crystal; case; method; remark; result
a-InGaZnO (In:Ga:Zn = 4:2:3); "In atom (bonded to 5 O; 3.72 Å from the defect) at an O vacancy (charge +2; the missing O was bonded to 1 In, 1 Ga and 2 Zn; nearest metals Zn at 2.3 Å, Zn at 2.3 Å, Ga at 2.9 Å, Ga at 3.2 Å and In at 3.7 Å)"; LAK on r²SCAN geometries; "such values missed their lab check, which had only other elements; a learned potential made the glass; includes a lasting rearrangement of the glass"; quadrupole coupling C_Q of ¹¹⁵In 329 MHz
amorphous In-Ga-Zn oxide (In:Ga:Zn = 2:1:2); "In atom (bonded to 4 O; to 5 O without the defect; 2.49 Å from the defect) at an O vacancy holding two H (charge +2; as one H on metal and a hydroxyl; the missing O was bonded to 3 In and 1 Ga; nearest metals Ga at 1.8 Å, In at 2.3 Å, In at 2.5 Å, In at 2.5 Å and Ga at 3.6 Å)"; LAK on r²SCAN geometries; "such values missed their lab check, which had only other elements; a learned potential made the glass; the sign means little, as η is near 1"; quadrupole coupling C_Q of ¹¹⁵In -250 MHz
non-crystalline In2O3; "In atom (bonded to 5 O; 3.54 Å from the defect) at an O vacancy (charge +2; the missing O was bonded to 4 In; nearest metals In at 2.0 Å, In at 2.4 Å, In at 2.5 Å, In at 2.7 Å and In at 3.2 Å)"; HSE06 on r²SCAN geometries; "such values missed their lab check, which had only other elements; a learned potential made the glass; includes a lasting rearrangement of the glass"; quadrupole coupling C_Q of ¹¹⁵In -179 MHz
a-InGaZnO (In:Ga:Zn = 1:2:1); "In atom (bonded to 5 O; 3.73 Å from the defect) at an O vacancy holding two H (charge 0; as two H on metals; the missing O was bonded to 1 Ga and 3 Zn; nearest metals Zn at 1.7 Å, Zn at 1.9 Å, Zn at 1.9 Å, Ga at 2.4 Å and In at 3.5 Å)"; LAK on r²SCAN geometries; "such values missed their lab check, which had only other elements; a learned potential made the glass; includes a lasting rearrangement of the glass"; quadrupole coupling C_Q of ¹¹⁵In 114 MHz
amorphous InGaZnO4; "In atom (bonded to 5 O; 3.97 Å from the defect) at interstitial H (charge +1; as a hydroxyl; nearest metals Ga at 2.3 Å, Ga at 2.4 Å, Zn at 2.6 Å, Zn at 2.6 Å and Ga at 2.9 Å)"; HSE06 on r²SCAN geometries; "such values missed their lab check, which had only other elements; a learned potential made the glass"; quadrupole coupling C_Q of ¹¹⁵In -248 MHz
non-crystalline In-Ga oxide of metal composition In:Ga = 3:1; "In atom (bonded to 6 O; 3.60 Å from the defect) at interstitial H (charge +1; as a hydroxyl; nearest metals Ga at 2.5 Å, In at 2.7 Å, Ga at 2.9 Å, Ga at 3.2 Å and In at 3.2 Å)"; LAK on r²SCAN geometries; "such values missed their lab check, which had only other elements; a learned potential made the glass"; quadrupole coupling C_Q of ¹¹⁵In -166 MHz
non-crystalline In-Ga oxide of metal composition In:Ga = 1:1; In atom (bonded to 6 O at 2.07 to 2.22 Å), defect-free, quenched sample 3; r²SCAN with semicore states; "such values missed their lab check, which had only other elements; a learned potential made the glass"; quadrupole coupling C_Q of ¹¹⁵In 173 MHz
a-InGaZnO (In:Ga:Zn = 3:2:1); In atom (bonded to 6 O at 2.09 to 2.26 Å), defect-free, quenched sample 1; r²SCAN with semicore states; "such values missed their lab check, which had only other elements; a learned potential made the glass"; quadrupole coupling C_Q of ¹¹⁵In -163 MHz
amorphous In-Ga-Zn oxide (In:Ga:Zn = 2:1:1); "In atom (bonded to 5 O and 1 H; to 6 O without the defect; 2.07 Å from the defect) at an O vacancy holding two H (charge +2; as one H on metal and a hydroxyl; the missing O was bonded to 3 In and 1 Zn; nearest metals Zn at 1.8 Å, In at 2.1 Å, In at 2.4 Å, In at 2.4 Å and Ga at 3.8 Å)"; HSE06 on r²SCAN geometries; "such values missed their lab check, which had only other elements; a learned potential made the glass"; quadrupole coupling C_Q of ¹¹⁵In 346 MHz
non-crystalline In-Zn oxide of metal composition In:Zn = 5:1; "In atom (bonded to 6 O; 2.85 Å from the defect) at interstitial H (charge +1; as a hydroxyl; nearest metals In at 2.5 Å, In at 2.7 Å, In at 2.8 Å, In at 2.8 Å and In at 2.9 Å)"; LAK on r²SCAN geometries; "such values missed their lab check, which had only other elements; a learned potential made the glass"; quadrupole coupling C_Q of ¹¹⁵In -218 MHz
a-InGaZnO (In:Ga:Zn = 3:1:2); "In atom (bonded to 5 O; 2.70 Å from the defect) at interstitial H (charge +1; as a hydroxyl; nearest metals Zn at 2.4 Å, In at 2.7 Å, In at 2.7 Å, In at 2.7 Å and Ga at 3.4 Å)"; LAK on r²SCAN geometries; "such values missed their lab check, which had only other elements; a learned potential made the glass"; quadrupole coupling C_Q of ¹¹⁵In 151 MHz
a-InGaZnO (In:Ga:Zn = 3:1:1); "In atom (bonded to 5 O; 2.67 Å from the defect) at an O vacancy holding one H (charge +1; as H on metal; the missing O was bonded to 3 In and 1 Ga; nearest metals Ga at 1.7 Å, In at 2.3 Å, In at 2.6 Å, In at 2.7 Å and In at 3.3 Å)"; HSE06 on r²SCAN geometries; "such values missed their lab check, which had only other elements; a learned potential made the glass"; quadrupole coupling C_Q of ¹¹⁵In -427 MHz
a-InGaZnO (In:Ga:Zn = 4:1:1); "In atom (neighbours O at 2.08, 2.12, 2.18, 2.20, 2.23 and 2.37 Å; nearest metal Zn at 3.15 Å; 2.9 Å from the defect) at interstitial H (charge +1; as a hydroxyl; nearest metals In at 2.4 Å, In at 2.8 Å, In at 2.8 Å, In at 2.9 Å and Ga at 3.0 Å)"; LAK on r²SCAN geometries; "such values missed their lab check, which had only other elements; a learned potential made the glass"; "quadrupole coupling C_Q of ¹¹⁵In -221 MHz; field-gradient asymmetry η 0.78"
amorphous In-Ga-Zn oxide (In:Ga:Zn = 5:1:3); "In atom (bonded to 6 O; 3.90 Å from the defect) at interstitial H (charge -1; as H on metal; nearest metals Zn at 1.7 Å, In at 2.0 Å, In at 3.0 Å, Zn at 3.1 Å and In at 3.5 Å)"; r2SCAN; "such values missed their lab check, which had only other elements; a learned potential made the glass; usually not the lowest form at this charge"; "quadrupole coupling C_Q of ¹¹⁵In -102 MHz; field-gradient asymmetry η 0.77"